First-principles data

Formula & Space group & Case & Method & Remark & Result \\
\hline
BaSrS$_{2}$O$_{6}$ & R-3 & - & HISS & - & theoretical band gap 6.75 eV \\
CaZrH6 & Fm-3m & - & GLLB-SC & - & theoretical minimum vertical band gap 5.183 eV \\
Sr$_{3}$Ti$_{2}$ZrO$_{9}$ & P-3m1 & - & CAM-B3LYP & - & atomic volume 12.6 Å³/atom \\
TiZrCrMo$_{3}$ & R3m & - & GGA-PBEsol & - & lowest Γ-point phonon frequency excluding acoustic modes (imaginary reported as negative) 165.5 1/cm \\
VP & Cmcm & - & SevenNet-l3i5 (machine-learned potential) & doubtful: it relaxed to a cell whose proportions differ from the given one's by over 8% & lowest Γ-point phonon frequency excluding acoustic modes (imaginary reported as negative) 116.8 1/cm \\
RbKCaSnO4 & P2/m & -1.5% biaxial strain in the (001) plane & PET-OMat-S (machine-learned potential) & - & energy relative to the unstrained structure 4.219 meV per atom; mean biaxial stress (tension positive) -2.897 GPa \\
TaAlSeCl$_{4}$ & C2 & same cell size and shape as TaGaSeCl$_{4}$ & r²SCAN & - & theoretical minimum vertical band gap 1.051 eV \\
BaAgAl$_{2}$Si & Imm2 & same cell size and shape as BaMgAl$_{2}$Si & r²SCAN & - & electron-phonon coupling parameter 0.404; 300 K electron mean free path 7.533 nm \\